1. ordered Mg$_{0.5}$Cd$_{0.5}$S (P3m1, trigonal), -1% uniaxial strain along [11-20]: CHGNet 0.3.0 (machine-learned potential) volume 24.7 Å³ per atom
2. Na3PS2Se2 (Fmm2): GGA-PBE theoretical band gap 1.52 eV
3. Zn2SeTe (P3m1), -1.5% biaxial strain in the (11-20) plane: PBE+D3 lowest optical phonon at the zone centre (negative if imaginary) 25.04 cm⁻¹
4. ordered Ru$_{2}$Si$_{0.5}$Ge$_{0.5}$ (P-6m2, hexagonal): GGA-PBE (remark: doubtful: it includes the strain energy of another functional's geometry) energy of formation 0.04 eV per atom
5. CuAl2-type Zr$_{2}$Rh, -1.5% biaxial strain in the (001) plane: r²SCAN volume 19.6 Å³ per atom
6. ordered In$_{0.5}$Ga$_{0.5}$P (Pmn2$_{1}$, orthorhombic), +1% uniaxial strain along [100]: GFN1-xTB (tight binding) energy relative to the unstrained cell 0.678 meV/atom, uniaxial stress, positive in tension 0.869 GPa
7. silver(I) carbonate (Ag$_{2}$CO$_{3}$) (P2$_{1}$/m, monoclinic): GGA-PBE (remark: doubtful) hole mass (harmonic mean over directions) 1.157 m_e
8. barium lead tin oxide Ba$_{2}$PbSnO$_{6}$ (Fm-3m, cubic): r²SCAN (remark: without LO-TO splitting) top optical phonon 713 cm⁻¹